Computed values

crystal & space group & case & functional & remark & result \\
\hline
monoclinic ZrO$_2$, space group P21/c, doped with barium (6.25% of cation sites) and containing 3.12% compensating oxygen vacancies & - & stress-free, one quasi-random Zr30Ba2O62 cell & r²SCAN+rVV10 & - & ⟨Z*⟩ of Ba 2.88 e; ⟨Z*⟩ of Zr 5.26 e; ⟨Z*⟩ of O -2.64 e \\
a-SiO$_2$ slab with a trimethylsilyloxy surface density of 2.1/nm² and a surface OH density of 2.1/nm² & - & etch step (*O)3Si(OH) + H2O(g) → (*O)2Si(OH)2 + *OH (H2O breaking the Si-O back bond), at the Si that starts bonded to O at 1.60, O at 1.61, O at 1.62 and O at 1.65 Å, whose 1.65 Å bond breaks, 1.45 nm² cell & transition-state theory on HSE06-D3(BJ)//r²SCAN+rVV10 with a CCSD(T) cluster correction & r2SCAN+rVV10 missed its lab check on barriers; a higher saddle may lie on the way; one patch of a glass that a learned potential made; one site of one small amorphous model & log₁₀ of the barrier-crossing rate (s⁻¹ per free site) from the gas phase at 25 °C and 1 Torr -18.5; log₁₀ of the barrier-crossing rate (s⁻¹ per free site) from the gas phase at 250 °C and 1 Torr -9.8; log₁₀ of the barrier-crossing rate (s⁻¹ per free site) from the gas phase at 600 °C and 1 Torr -5.0; log10 of the rate constant in s⁻¹ for reaction from the adsorbed state at 25 °C -14.9; log10 of the rate constant in s⁻¹ for reaction from the adsorbed state at 250 °C -3.4; log10 of the rate constant in s⁻¹ for reaction from the adsorbed state at 600 °C 2.7 \\
4H-SiC & P63mc & Sb on C's site, 4H polytype, hexagonal (h) C site, charge +1, no free-carrier scattering, 1e20 defects/cm³, averaged over directions & PBEsol (partly with r²SCAN force constants) + T-matrix and Boltzmann transport & the same calculation in r2SCAN missed its lab check on dopants that give free carriers; the defect's scattering is probably a little low; from a small supercell, whose images affect the defect strongly & phonon heat conductivity at a temperature of 200 K 199 W m⁻¹ K⁻¹; phonon heat conductivity at a temperature of 400 K 108 W m⁻¹ K⁻¹; phonon heat conductivity at a temperature of 600 K 77.5 W m⁻¹ K⁻¹ \\
gaseous AgCl(CO) & - & name: carbonylchlorosilver & ωB97X-D3(BJ) & - & Hirshfeld charge on Ag 0.34 e; Hirshfeld charge on Cl -0.43 e; total Hirshfeld charge of the carbon monoxide ligand 0.09 e \\
an O vacancy with added 2 H near the interface of amorphous SiO2 on amorphous InGaZnO4 (model 2) & - & 1.7 Å into the amorphous SiO2 from interface 1 & HSE06 & one site in one model; not checked against measurements & binding energy, positive = bound, referenced to 2 separate H interstitial atoms 5.0 Å into the amorphous SiO$_2$, at E$_F$ = E$_C$(a-InGaZnO$_4$) 2.54 eV \\
vertical heterostructure of one MoS$_2$ monolayer on one polar α-In$_2$Se$_3$-type Ga$_2$S$_3$ monolayer & - & 2×2 on √3×√3 cells, rotated by 30°, the polar layer strained to fit, the polar layer's dipole towards MoS2, which lies on its fourfold side & r²SCAN+rVV10 & not checked against measurements & E$_{VBM}$(MoS$_2$) − E$_{VBM}$(polar layer) -0.253 eV; valence band maximum of MoS$_2$ relative to the vacuum level below the polar layer -7.526 eV; conduction band discontinuity, E$_c$(MoS$_2$) − E$_c$(polar layer) -0.670 eV; MoS$_2$ CBM referenced to the vacuum level on the polar-layer side -5.838 eV \\
monoclinic hafnium dioxide & - & vacant oxygen site complexed with indium at the hafnium position (Va$_\text{O}$–In$_\text{Hf}$), charge -2, spin 1/2, on the O site with 3 Hf at a mean 2.08 Å, about C1 symmetry, nucleus: Hf with 7 O at 2.08 to 2.23 Å, 3.33 Å from the atom with the most spin & HSE06 & - & spin-up minus spin-down electron count in the atom's Voronoi cell 0.094 electrons; p contribution to the site's PAW-sphere spin magnetisation 0.001 electrons; integrated d spin density inside the atomic PAW sphere 0.075 electrons \\
monoclinic ZrO2 & P21/c & La on Zr's site, charge 0, spin 1/2, about C1 symmetry, nucleus: Zr with 7 O at 2.06 to 2.26 Å, 6.83 Å from the atom with the most spin & HSE06 & a lower, rearranged state exists; the isotropic part is numerically unsure by about 3 MHz; the isotropic part lacks core polarization & A(⁹¹Zr) principal value (smallest in magnitude) -1.45 MHz; intermediate-magnitude principal value of the ⁹¹Zr hyperfine tensor -1.51 MHz; ⁹¹Zr hyperfine interaction tensor eigenvalue of greatest magnitude -2.38 MHz \\